When HfZrO4 (P21/m, monoclinic) (+0.8% biaxial strain in the (001) plane) is calculated with WC, the calculated band gap is 4.15 eV. When PbZrN2 (P4/nmm) is calculated with r2SCAN meta-GGA, the calculated band gap is 0.99 eV. When Mo3ReS8 (P-6m2, hexagonal) (at 3 GPa) is calculated with PBE+D3(BJ), the calculated band gap is 0.00 eV. We ran HSE06 hybrid DFT on CaF2 (Fm-3m) and found that its calculated band gap is 9.19 eV. When it is measured, the band gap is 12.0 eV (approximate value).